{"formula": "Pd8AuGe2", "sg": "C2/m", "case": "-3% biaxial strain in the (001) plane", "xc": "r²SCAN", "longest distance from Ge to its first shell of neighbours [Å]": 2.747, "strain normal to the (001) plane [%]": 4.274}
{"formula": "SnSi6C3Ge4", "sg": "Cm", "case": "+0.75% uniaxial strain along [100]", "xc": "GGA-PBEsol", "longest distance from Ge to its first shell of neighbours [Å]": 2.769}
{"formula": "CGeSi3", "sg": "C2/m, #12", "case": "under an applied pressure of 8 GPa", "xc": "GGA-PBEsol", "longest distance from Ge to its first shell of neighbours [Å]": 2.034, "change in volume [%]": -6.333}
{"formula": "epsilon1-Cu3Ge", "sg": "Pmmn, #59", "case": "+1.6% [010] uniaxial strain", "xc": "r²SCAN", "longest distance from Ge to its first shell of neighbours [Å]": 2.668, "mean transverse strain [%]": -0.563}
{"formula": "CoGe2Ni7Si2", "sg": "Pm, #6", "case": "(010) in-plane biaxial strain of -1%", "xc": "r²SCAN", "longest distance from Ge to its first shell of neighbours [Å]": 2.726, "strain normal to the (010) plane [%]": 0.965}
{"formula": "CGe2Si11", "sg": "Imm2, #44", "case": "under an applied pressure of 6 GPa", "xc": "r²SCAN", "longest distance from Ge to its first shell of neighbours [Å]": 2.322, "change in volume [%]": -5.196}
{"formula": "CGe5Si4", "sg": "Imm2, #44", "case": "(001) in-plane biaxial strain of +0.5%", "xc": "r²SCAN", "longest distance from Ge to its first shell of neighbours [Å]": 2.403, "strain normal to the (001) plane [%]": -0.365}
{"formula": "MnGeO2", "sg": "Cmc21", "xc": "r2SCAN+rVV10", "longest distance from Ge to its first shell of neighbours [Å]": 1.902}
{"formula": "Ge4IrPd2", "sg": "P-1, #2", "case": "-1% [001] uniaxial strain", "xc": "r²SCAN", "longest distance from Ge to its first shell of neighbours [Å]": 2.650, "mean transverse strain [%]": 0.469}
{"formula": "ordered BaSi0.25Ge0.75", "sg": "Cm, #8", "case": "-0.8% [010] uniaxial strain", "xc": "r²SCAN", "longest distance from Ge to its first shell of neighbours [Å]": 2.647, "mean transverse strain [%]": 0.140}
{"formula": "HfTiGe2O8", "sg": "Imm2", "case": "-0.75% biaxial strain in the (001) plane", "xc": "HSE06", "longest distance from Ge to its first shell of neighbours [Å]": 1.986, "strain normal to the (001) plane [%]": 0.504}
{"formula": "ordered Sn0.25Ge0.5Si0.25O2", "sg": "Cmmm, #65", "case": "-1.6% [010] uniaxial strain", "xc": "r²SCAN", "longest distance from Ge to its first shell of neighbours [Å]": 1.906, "mean transverse strain [%]": 0.182}
{"formula": "GeHf3O", "sg": "Cmcm, #63", "case": "+2.4% [100] uniaxial strain", "xc": "r²SCAN", "longest distance from Ge to its first shell of neighbours [Å]": 2.805, "mean transverse strain [%]": -0.776}
{"formula": "CaIrO3-type GeMgO3", "xc": "r²SCAN", "longest distance from Ge to its first shell of neighbours [Å]": 1.911}
{"formula": "C4Ge2Pb3Sn3", "sg": "Pmm2, #25", "xc": "r²SCAN", "longest distance from Ge to its first shell of neighbours [Å]": 2.703}
{"formula": "ordered Cu2HgSi0.5Ge0.5S2Se2", "sg": "P1, #1", "xc": "HSE06", "longest distance from Ge to its first shell of neighbours [Å]": 2.371}
{"formula": "La4FeCuCo2Ge8", "sg": "Cm", "case": "at 2.5 GPa", "xc": "r²SCAN", "longest distance from Ge to its first shell of neighbours [Å]": 2.577, "change in volume [%]": -2.381}
{"formula": "Ba3Ge3Pb2SbSr3", "sg": "C2, #5", "case": "(010) in-plane biaxial strain of +2%", "xc": "r²SCAN", "longest distance from Ge to its first shell of neighbours [Å]": 2.929, "strain normal to the (010) plane [%]": -1.252}
{"formula": "Ge2SeSnTe2", "sg": "Cm, #8", "case": "-0.75% [010] uniaxial strain", "xc": "r²SCAN", "remark": "doubtful", "longest distance from Ge to its first shell of neighbours [Å]": 3.564}
{"formula": "Ge2LaPt", "sg": "Cmcm, #63", "case": "+3.6% [010] uniaxial strain", "xc": "r²SCAN", "longest distance from Ge to its first shell of neighbours [Å]": 2.558, "mean transverse strain [%]": -1.293}
{"formula": "ordered Cs2Cd0.5Zn0.5Ge", "sg": "C2/m, #12", "case": "(001) in-plane biaxial strain of -3%", "xc": "r²SCAN", "longest distance from Ge to its first shell of neighbours [Å]": 2.577, "strain normal to the (001) plane [%]": 3.059}
{"formula": "CdCu2GeS2Te2", "sg": "Ama2, #40", "case": "(100) in-plane biaxial strain of +1.6%", "xc": "r²SCAN", "longest distance from Ge to its first shell of neighbours [Å]": 2.620, "strain normal to the (100) plane [%]": -1.224}
{"formula": "CH3GeNO", "sg": "Pnma, #62", "case": "under an applied pressure of 6 GPa", "xc": "HSE06+D3", "longest distance from Ge to its first shell of neighbours [Å]": 1.511, "change in volume [%]": -26.41}
{"formula": "Ge6PtS2Se5", "sg": "C2/m, #12", "case": "under an applied pressure of 2 GPa", "xc": "GGA-PBEsol", "longest distance from Ge to its first shell of neighbours [Å]": 2.919, "change in volume [%]": -3.804}